{"formula": "tetragonal Ti₂CrIr₂CoGa₂", "sg": "P4̄m2", "case": "vanadium substitutional on Cr, site fraction 1/4", "xc": "PBEsol+DMFT", "largest local d moment surviving at long times in the paramagnet [μB]": 2.493, "largest instantaneous d-shell magnetic moment [μB]": 2.992}
{"formula": "VPt3", "sg": "Pm-3m", "case": "Mg substituting for Pt, 8.33% Mg", "xc": "PBEsol+DMFT", "largest local d moment surviving at long times in the paramagnet [μB]": 1.495, "largest instantaneous d-shell magnetic moment [μB]": 2.289}
{"formula": "tetragonal TiNbAu(001)", "sg": "P4/nmm", "case": "t_film = 9.2 Å", "xc": "PBEsol+DMFT", "largest local d moment surviving at long times in the paramagnet [μB]": 0.241, "largest instantaneous d-shell magnetic moment [μB]": 1.747, "mass enhancement factor": 1.169}
{"formula": "AlNbCN", "sg": "P3m1", "case": "O substituting for C, 1 in 9", "xc": "PBEsol+DMFT", "largest local d moment surviving at long times in the paramagnet [μB]": 0.134, "largest instantaneous d-shell magnetic moment [μB]": 1.622}
{"formula": "hexagonal cobalt cyanamide", "sg": "P6₃/mmc", "case": "neutral N-on-C antisite defect, 32-atom host supercell", "xc": "PBEsol+DMFT", "largest local d moment surviving at long times in the paramagnet [μB]": 0.383, "largest instantaneous d-shell magnetic moment [μB]": 1.382}
{"formula": "hexagonal Co₃PtNi₃(0001)", "sg": "P6₃/m", "case": "t_film = 4.1 Å", "xc": "PBEsol+DMFT", "largest local d moment surviving at long times in the paramagnet [μB]": 1.553, "largest instantaneous d-shell magnetic moment [μB]": 1.866, "mass enhancement factor": 4.002}
{"formula": "cubic Mn₁₂Ge₂SnSi", "sg": "Fm3̄", "xc": "PBEsol+DMFT", "largest local d moment surviving at long times in the paramagnet [μB]": 3.298, "largest instantaneous d-shell magnetic moment [μB]": 3.512}
{"formula": "tetragonal iron hemiboride(100)", "sg": "I4/mcm", "case": "t_film = 7.5 Å", "xc": "PBEsol+DMFT", "largest local d moment surviving at long times in the paramagnet [μB]": 2.302, "largest instantaneous d-shell magnetic moment [μB]": 2.609}
{"formula": "trigonal Ba₃MnSn₂O₉", "sg": "P3̄m1", "case": "Pb substitutional on Sn, site fraction 1/4", "xc": "PBEsol+DMFT", "largest local d moment surviving at long times in the paramagnet [μB]": 3.008, "largest instantaneous d-shell magnetic moment [μB]": 3.207}
{"formula": "cubic TmPd₂Sn(110)", "sg": "Fm3̄m", "case": "t_film = 4.7 Å", "xc": "PBEsol+DMFT", "largest local d moment surviving at long times in the paramagnet [μB]": 0.005, "largest instantaneous d-shell magnetic moment [μB]": 0.705, "mass enhancement factor": 1.010}
{"formula": "tetragonal CaRuO₄", "sg": "I4₁/amd", "case": "neutral native Ca interstitial, 48-atom host supercell", "xc": "PBEsol+DMFT", "largest local d moment surviving at long times in the paramagnet [μB]": 1.276, "largest instantaneous d-shell magnetic moment [μB]": 1.950}
{"formula": "NiAg2Al3", "sg": "P-6m2", "case": "neutral Ni vacancy, 24-atom cell", "xc": "PBEsol+DMFT", "largest local d moment surviving at long times in the paramagnet [μB]": 0.036, "largest instantaneous d-shell magnetic moment [μB]": 0.934}